DFT results

formula, theory, remark, result
one W atom on substrate-free graphene with a complex of one C vacancy and 3 N substitutionals on its rim sites, rev-vdW-DF2 on r2SCAN+rVV10 geometries, the same calculation in r2SCAN+rVV10 missed its lab check; a lower state that displaces an atom of the sheet isn't counted, "adsorption energy at the most stable site, relative to the isolated atom (positive = bound) 6.49 eV; energy of the most strongly bound site measured from the adatom state on the pristine sheet -5.81 eV"
"Rh/1H-NbS₂ monolayer with one upper-face S monovacancy (one Rh atom, no substrate)", RPBE on rev-vdW-DF2 geometries, the same calculation in r2SCAN+rVV10 missed its lab check, "adsorption energy at the most stable site, relative to the isolated atom (positive = bound) 4.24 eV; transition-state energy for penetration relative to the free atom -2.70 eV; energy of the most strongly bound site measured from the adatom state on the pristine sheet -0.48 eV; ΔETS for passing through the sheet (ref. adatom on pristine sheet) 1.06 eV"